DFT results

Crystal & Symmetry & System & Method & Specific surface energy [J m-2] \\
\hline
Zr$_2$GaN & P6$_3$/mmc & (10$\bar{1}$1) surface plane & r²SCAN & 1.70 \\
NbGe & Pnma & (210) surface plane & r²SCAN & 0.74 \\